Simulation summary

| Formula | Symmetry | Case | Theory | Result |
|---|---|---|---|---|
| tetragonal RuFeIr$_6$ | #123 | Os at the Fe position (OsFe), 1 of 4 replaced | PBEsol | density of states within about 0.4 eV of the Fermi energy 0.956 states/eV per atom; spin polarisation in the vicinity of the Fermi level 2.42 %; total spin moment per cell 1.829 Bohr magnetons; max. atomic spin moment m$_s$ 2.517 Bohr magnetons |
| Sr5InAl8 | R-3m | neutral In-on-Sr antisite (18-fold site), 28-atom cell | r²SCAN | density of states within about 0.4 eV of the Fermi energy 0.414 states/eV per atom |
| cubic Sc$_3$InS | #221 | neutral interstitial H atom ($\mathrm{H_{i}}$), 40-atom simulation cell | PBEsol | density of states within about 0.4 eV of the Fermi energy 0.587 states/eV per atom |
| La2Cu3Al | P63/mmc | neutral Cu vacancy, 36-atom cell | PBEsol | density of states within about 0.4 eV of the Fermi energy 0.550 states/eV per atom |
| La4BiSbAsTe | P-1 | - | PBEsol | density of states within about 0.4 eV of the Fermi energy 0.343 states/eV per atom; ΔE$_{mix}$ vs. P$\bar{1}$ La$_4$BiAs$_2$Te and P$\bar{1}$ La$_4$BiSb$_2$Te -4.183 meV/atom |
| TiRu2Ni2Al3 | Amm2 | Co substituting for Ru, 12.5% Co | SOGGA11 | density of states within about 0.4 eV of the Fermi energy 0.512 states/eV per atom |
| monoclinic Hf$_6$CN$_5$ | #10 | neutral C antisite on the N site (CN) (site 3 of 3), 24-atom simulation cell | HSE06 | density of states within about 0.4 eV of the Fermi energy 0.189 states/eV per atom |
| trigonal Ca$_3$Ag$_2$Zn$_2$P$_4$ | #164 | Y at the Ca position (YCa) (next to 3 Ag, 6 P and 3 Zn), 1 of 9 replaced | BEEF-vdW | density of states within about 0.4 eV of the Fermi energy 0.164 states/eV per atom |
| D019 WCo3 | P63/mmc | - | TM | density of states within about 0.4 eV of the Fermi energy 0.729 states/eV per atom; spin polarisation in the vicinity of the Fermi level -2.91 %; max. atomic spin moment m$_s$ 0.398 Bohr magnetons |
| monoclinic Pt$_3$PdCoNiSi$_6$ | #6 | - | r²SCAN | density of states within about 0.4 eV of the Fermi energy 0.148 states/eV per atom; G$_H$ 79.02 GPa; Young's modulus (Voigt–Reuss–Hill average) 208.2 GPa; Poisson's ratio (Voigt–Reuss–Hill average) 0.317; v$_L$ (polycrystal) 5.403 km s⁻¹; isotropic aggregate V$_S$ 2.795 km s⁻¹ |
| Cu4In3Sn | Pmm2 | neutral In-on-Sn antisite, 32-atom cell | LDA | density of states within about 0.4 eV of the Fermi energy 0.312 states/eV per atom |
| δ-AuSn | - | Pt at the Au position (PtAu), 1 of 16 replaced | HSE06 | density of states within about 0.4 eV of the Fermi energy 0.291 states/eV per atom |